Computed values

amorphous W39Si23N38 with one W atom replaced by Si, site-averaged; PBEsol on r2SCAN geometries (remark: not checked against measurements; a learned potential made the glass; sites were chosen for an easy hop of the host's atom); ΔE‡ for the hop into a neighboring W vacancy: 0.64 eV
Cl2/Pt(111), clean surface, coverage 0.94 per nm², reacted: split into 2 × Cl (on Pt), 1 Cl-Cl bond opened; r2SCAN+rVV10; summed Bader charge over the original adsorbate atoms: -0.63 e; work function change upon adsorption: -0.28 eV
amorphous SiO2 presenting 1.4 free OH per nm², reaction Si(acac)4* + 4 H* (on O) → Si vacancy holding 4 H + Si(acac)4(g) at a top Si atom (originally bonded to 4 O), A = 1.45 nm² per surface cell; rev-vdW-DF2//r2SCAN+rVV10 (remark: not checked against measurements; a state may be metastable; another Si also takes a fifth neighbour, which the equation doesn't show; one patch of a glass that a learned potential made; the site is in a strained three-membered ring; the surface is metastable, as it has a lower form); energy cost of releasing the etch product from the surface into the gas phase: 2.44 eV
amorphous Ga-Zn-O with Ga:Zn = 5:1, O atom (bonded to 2 Ga and 1 Zn; 3.32 Å from the defect) at interstitial H (charge +1; as a hydroxyl; nearest metals Ga at 2.3 Å, Ga at 2.4 Å, Ga at 2.5 Å, Ga at 2.6 Å and Ga at 3.4 Å); r2SCAN (remark: not checked against measurements; a learned potential made the glass; includes a lasting rearrangement of the glass; without the cell's charged background, about 0.2 eV higher per unit of positive charge; with the core hole its sign may differ); O 1s BE shift (initial state only) vs. mean O BE of the defect-free film: -0.48 eV; ΔE_B(O 1s, initial state) with respect to the same site in the defect-free cell: -0.13 eV
bare Ru(0001) slab, N atom (bonded to H, C and Si; one of 2 alike) of intact adsorbed SiH2(NHtBu)2, surface concentration Γ = 0.63 nm⁻²; RPBE ΔSCF on r2SCAN+rVV10 geometries (remark: not checked against measurements; at best metastable, as a reacted form is lower); core-level N 1s binding-energy shift (relative to N bonded to H, C and Si in gaseous SiH2(NHtBu)2, after adding the adsorbate-free surface's work function): -0.74 eV
ordered In0.75Al0.25As (space group #215), Au at the In position (AuIn), chemically ordered alloy; G0W0@r2SCAN + r2SCAN+rVV10 relaxation energies (remark: spin-orbit coupling matters here, and is left out; less sure for a partly filled d or f shell; not converged with the cell's size; not checked against measurements); E(0/-) - E_VBM: 0.64 eV
S in place of Si at the coincidence heterointerface of tetragonal MoSi2(110) and Si-terminated zinc-blende (3C) SiC(111), solute coverage 1 atom per 0.71 nm², 4:9 coincidence cell, 0.1° rotation, SiC strained -2% and -2.3%; RPBE (remark: not checked against measurements; an idealized interface, with no sites tried inside the SiC); segregation energy at the most stable site, relative to a substitutional site in bulk MoSi2 (negative = favorable segregation): -1.86 eV
F-43m InSb host with beryllium incorporated at 3.12% of the indium lattice positions (4.5×10²⁰ cm⁻³), periodically arranged neutral impurities, cell dimensions from r2SCAN+rVV10 for the undoped crystal, no spin-orbit interaction; TASK on r2SCAN geometries (remark: not checked against measurements); doping-induced valence band edge shift (aligned at the host cores): 0.031 eV; unfolded weight at the valence band edge E_v: 98 %; VBM weight on Be: 0.2 %; energy shift of the bottom of the conduction band on doping, with the cores of the host atoms lined up: 0.064 eV; band-unfolding weight of the CBM state: 99 %; Be share of the CB edge: 1.1 %
reaction Si3H8* → SiH3SiHSiH3* + H* on Si-terminated C54-TiSi2(111) precovered with 3.9 (Cp) per nm², lateral cell area: 1.82 nm²; harmonic transition-state theory on optB88-vdW//rev-vdW-DF2 (remark: the same calculation in rev-vdW-DF2 missed its lab check on clean surfaces' barriers; the layer has a lower arrangement that the search missed; the surface itself rearranges; the layer rearranges into a higher form than its reference, and a lower one may exist; the barrier may be too low, as DFT didn't follow the whole path); log10 of the probability of reaction per impinging gas molecule at 300 °C, provided the layer does not block it: -18.2
AlCo (space group #221), atomic site-swapping disorder, Bragg–Williams order parameter 0.51, with 1 for perfect order and 0 for complete disorder, initialized ferromagnetically; PBEsol (remark: a cell changed shape, which a film might not allow); average local moment magnitude: 0.30 Bohr magnetons; largest local magnetic moment magnitude: 1.67 Bohr magnetons
the aqueous cleavage of the Ge-Si bond of Ge(SiH3)(OH)2-SiH3 (a cluster model of SiGe) by OH⁻, no further explicit waters, etchant at 1 mol/L, associative path; LC-ωPBE-D3(BJ)/SMD//B3LYP-D4 (remark: this method missed its lab check; the change with temperature is unreliable; with so few waters the barrier may be far off; ωB97M-V's barriers for Ge and SiGe are far above those from measured etch rates); log10 of the Eyring rate constant per bond (s⁻¹) at 80 °C and 1 M etchant: 4.1
the reaction Sc(cyclo[CCHCHCHCH])CpCl* → ScCpCl* + cyclo[CCHCHCHCH]* on Sc/Si-terminated ScSi(010) (axes c < a < b); RPBE//rev-vdW-DF2 (remark: this method puts whole depositions too far uphill); reaction energy at infinite separation of the adsorbed species: 0.63 eV
interfacial Mo in the Cu(111)/Si3N4(0001) coincidence interface (beta polymorph of Si3N4), solute coverage 1 atom per 0.50 nm², 9:1 coincidence cell, 0° rotation, Si3N4 strained -0.3% and -0.3%; RPBE (remark: the same calculation in r2SCAN missed its lab check; an idealized interface, with no sites tried inside the Si3N4; the fracture surfaces are metastable; the conductor would break within itself first; holds only for this coverage, as the guest rebuilds the face; includes a transfer of charge that parted faces wouldn't have); ΔW_sep per solute atom (Rice-Wang), solute on the Si3N4 fracture surface, negative for embrittlement: -0.77 eV
NH2/H-terminated AlN(10-10) (one NH2 on each surface Al, one H on each surface N), band of the free N-H stretch of hydrogen-bonded NH2 bonded to Al (one mode per cell) at the reacting site before the step N-H* + N-Hf(NH2)3* → (N)2Hf(NH2)2* + NH3 (earlier: HfCl4 binds at N-H and loses Cl as HCl, then NH3 replaces the grafted group's Cl with NH2, releasing HCl (three times)), A_cell = 0.9 nm²; PBEsol (remark: not checked against measurements; another conformer than in r2SCAN+rVV10); out-of-plane IR intensity per cell: 0.1 km/mol
bixbyite Y2O3, Y vacancy (VY), Y site surrounded by 6 O atoms averaging 2.28 Å away, m_tot(q = 0) = 1 μB, m_tot(q = -1) = 0 μB; r2SCAN (remark: one charge is never the lowest (negative U); the host also self-traps holes; such barriers missed their lab check, and real ones can be far lower); Marcus barrier for hole capture in charge state -1: 0.00 eV
complexation equilibrium [Cu(H2O)4]⁺ + C9H6NO⁻ ⇄ [Cu(C9H6NO)(H2O)] + 3 H2O in water, ligand, in any protonation state: 8-hydroxyquinolinate; PBE0-D3(BJ)/SMD//B3LYP-D4 with 12 explicit outer waters (remark: the same calculation in ωB97M-V/SMD missed its lab check; the method's mean absolute error on like measurements is 3.3 log units); log10 of the association constant at 25 °C: 9.3
bare α-Al2O3(0001), reaction AlCl3* + N2H4(g) → AlCl3(N2H4)* at a top Al atom (originally bonded to 3 O), 1.37 nm² cell; RPBE//r2SCAN+rVV10 (remark: not checked against measurements; a state may be metastable); energy change on ligand uptake: 1.60 eV
adsorbate-free Cu(110) surface, ordered monolayer of the phosphonic acid C4H11O3P (R-PO(OH)2 → RPO3H* + ½ H2, R = butyl), 3.72 molecules/nm², 1 per cell; optB88-vdW on rev-vdW-DF2 geometries (remark: not checked against measurements; a thicker slab binds a little more weakly); monolayer formation energy per molecule from the uncoated substrate and the vapor (negative values favorable): -2.44 eV
the reaction SiH2I2* → SiH2I* + I* on Si-terminated CoSi2(111) precovered with 3.6 CO per nm², 1.12 nm² cell; harmonic transition-state theory on RPBE//rev-vdW-DF2 (remark: the reactant is unbound in this method, so this means little); log₁₀ of the forward rate constant k_f (s⁻¹) at 200 °C: 6.9; log₁₀ of the forward rate constant k_f (s⁻¹) at 300 °C: 7.8; log₁₀ of the forward rate constant k_f (s⁻¹) at 400 °C: 8.5
Cl dopant at the O site of amorphous In-Zn-O with cation ratio In:Zn = 5:1; r2SCAN (remark: a learned potential made the glass; not checked against measurements; the sites that gave a value needn't be typical); intersite standard deviation of the energy change on filling the oxygen vacancy (per ½Cl2 consumed, vacant site charge +2, filled site charge +1, ε_F at the CBM): 0.29 eV
Si3Ge:Pb (P-4m2, [Pb] = 3.8×10²⁰ cm⁻³, 1.04% of Si sites), ordered alloy, neutral dopant supercell, mm2 site bonded to 2 Si and 2 Ge, cell not relaxed after doping (undoped r2SCAN lattice), no spin-orbit; LAK on r2SCAN geometries (remark: not checked against measurements; another form is close in energy, and other methods may prefer it); root-mean-square matrix element for electron scattering by dopants, multiplied by the cell volume, at wavevector transfer 0.57 Å⁻¹ and 0.21 eV from the band edge: 39 eV Å³
the first intermediate in the aqueous cleavage of the Ge-Si bond of Ge(SiH3)(OH)2-SiH3 (a cluster model of SiGe) by OH⁻, 4 further explicit waters, etchant at 1 mol/L, associative path; at this point: adduct; B3LYP-D4/C-PCM; Ge–Si(leaving group) distance: 2.399 Å
Ni(CH2CHCH) adsorbed on Al-terminated NiAl(100); rev-vdW-DF2 (remark: this method missed its lab check); formation energy relative to Ni(s), CH4(g) and H2(g): 1.63 eV
MgO, interstitial O (O_i), N↑ − N↓ equivalent to 0 μB at q = 0 and 1 μB at q = -1; r2SCAN (remark: one charge is never the lowest (negative U); this method missed its lab check); E(0/-) - E_VBM: 4.23 eV; E_CBM - E(0/-): 1.46 eV